{"compound": "As2 P3 Sb1 Sc6", "space_group": "P1̄", "method": "r2SCAN", "cell parameter a [Å]": 3.849, "unit cell dimension b [Å]": 7.760, "lattice constant c [Å]": 8.648}
{"compound": "Co4 Ir3 Pt1", "space_group": "P4mm", "system": "(110) surface, 7.5-Å-thick slab", "method": "r2SCAN", "average distance from each atom to its closest neighbor [Å]": 2.491, "film thickness measured between the outermost atomic centers [Å]": 5.969, "closest atom–atom distance [Å]": 2.353}
{"compound": "Ga1 Sn2 Y6", "space_group": "P6̄2m", "method": "SevenNet-l3i5 (machine-learned potential)", "lowest q = 0 optical phonon frequency ν_opt (minus sign if imaginary) [cm-1]": 63.29}
{"compound": "MgPt2Ga", "space_group": "I4/mmm", "system": "neutral Ga vacancy, 32-atom cell, from the pure elements", "method": "rMS-RPBEl", "remark": "doubtful: it includes the strain energy of another functional's geometry", "E_f [eV]": 1.50}
{"compound": "Cu₂GeS₃ (copper germanium sulfide)", "space_group": "Imm2", "system": "P_S (next to 3 Cu and 1 Ge), 1 out of 15", "method": "LDA", "remark": "doubtful: it includes the strain energy of another functional's geometry", "ΔE_sub [eV]": 1.19}
{"compound": "Pt5 S2 Se3 Te5", "space_group": "P3m1", "system": "V_Se× (site 2 of 3), 60-atom supercell, elemental reference states", "method": "r2SCAN+D3(BJ)", "E_f [eV]": 1.86}
{"compound": "Cl1 I2 Rh1", "system": "Te_I in a sheet, 1 out of 16", "method": "HSE12s", "remark": "doubtful", "electron affinity χ [eV]": 5.00}
{"compound": "D024 TiPt3", "space_group": "P63/mmc", "method": "optB88-vdW", "mean density of states in a window of roughly ±0.4 eV centred on EF [states/eV per atom]": 0.569}
{"compound": "MgBi2O4", "space_group": "C2/m", "system": "(010) surface, 8.4 Å film", "method": "HSE06", "electron affinity χ [eV]": 2.63}
{"compound": "Ir1 La1 O1 Sb1", "space_group": "P4/nmm", "system": "(100) surface, 8.4-Å-thick slab", "method": "HSEsol+SOC", "theoretical energy band gap [eV]": 0.00}
{"compound": "Ca2Zn3Al", "space_group": "Cm", "method": "PBEsol", "mean density of states in a window of roughly ±0.2 eV centred on EF [states/eV per atom]": 0.468, "Voigt–Reuss–Hill shear modulus [GPa]": 32.13, "Hill Young's modulus EH [GPa]": 80.04, "Poisson's ratio from the Hill-averaged bulk and shear moduli": 0.246, "polycrystalline longitudinal sound velocity [km s⁻¹]": 4.832, "transverse elastic wave velocity in the polycrystal [km s⁻¹]": 2.806}
{"compound": "Au2 Mg1 Sc1 Si2", "space_group": "P6̄m2", "method": "PBEsol", "mean density of states in a window of roughly ±0.2 eV centred on EF [states/eV per atom]": 0.316, "Voigt–Reuss–Hill shear modulus [GPa]": 57.37, "Hill Young's modulus EH [GPa]": 147.3, "elastic tensor component C11 [GPa]": 222.1, "elastic tensor component C12 [GPa]": 97.56, "elastic tensor component C13 [GPa]": 67.78}
{"compound": "B2 C2 Sr1", "system": "thin film exposing the (100) face, ~8 Å slab cut parallel to {110} of the tetragonal parent structure, with Al occupying the outermost B sites", "method": "PBEsol", "mean density of states in a window of roughly ±0.2 eV centred on EF [states/eV per atom]": 0.216}
{"compound": "Bi2Te3-type In2Te3", "space_group": "R-3m", "system": "Se substituting for Te (6-fold site), 1 in 21", "method": "SG4", "remark": "doubtful: it includes the strain energy of another functional's geometry", "ΔE_sub [eV]": -0.19}
{"compound": "gamma-TiCu", "space_group": "P4/nmm", "system": "Mn substituting for Ti, 1 in 16", "method": "r2SCAN", "ΔE_sub [eV]": 0.53}
{"compound": "Al7 Cu3 Ni4", "space_group": "Amm2", "system": "Zn_Ni (site 3 of 4), 25% Zn-doped", "method": "r2SCAN", "mean density of states in a window of roughly ±0.4 eV centred on EF [states/eV per atom]": 0.281}
{"compound": "Rh2 Y2 Zn1", "space_group": "C2/c", "system": "(100) surface, 9.5-Å-thick slab", "method": "optB88-vdW", "work function φ [eV]": 3.51}
{"compound": "spinel magnesium orthosilicate", "method": "HSE06", "cell parameter a [Å]": 5.698, "lattice constant c [Å]": 8.059, "lab value": "a = 8.075 Å (ringwoodite (spinel), synthetic)"}
{"compound": "As2 Be1 Si1", "space_group": "Pmn2₁", "method": "SOGGA11", "incompressibility [GPa]": 84}
{"compound": "ordered Sc₀.₅Al₀.₅N", "space_group": "R3m", "system": "V_Sc× (site 1 of 2), 32-atom supercell, elemental reference states", "method": "SCAN+rVV10", "remark": "doubtful: it includes the strain energy of another functional's geometry", "E_f [eV]": 9.16}
{"compound": "Ag₂CO₃ (silver(I) carbonate)", "space_group": "P2₁/m", "system": "Ga_Ag, 1 out of 12", "method": "PBEsol", "ΔE_sub [eV]": -1.29}
{"compound": "Co1 Ni2 Pd1", "space_group": "P3m1", "system": "(112̄0) surface, 3.9-Å-thick slab", "method": "PBEsol", "average distance from each atom to its closest neighbor [Å]": 2.336, "film thickness measured between the outermost atomic centers [Å]": 2.797, "closest atom–atom distance [Å]": 2.159}
{"compound": "As1 Mo1 Ni1", "space_group": "P6̄2m", "system": "(101̄0) surface, 15.5-Å-thick slab", "method": "HSE06", "mean density of states in a window of roughly ±0.2 eV centred on EF [states/eV per atom]": 0.456}
{"compound": "Li2 N2 U1", "space_group": "P3̄m1", "system": "(112̄0) surface, 5.2-Å-thick slab", "method": "PBEsol", "average distance from each atom to its closest neighbor [Å]": 1.991, "film thickness measured between the outermost atomic centers [Å]": 5.139, "closest atom–atom distance [Å]": 1.905}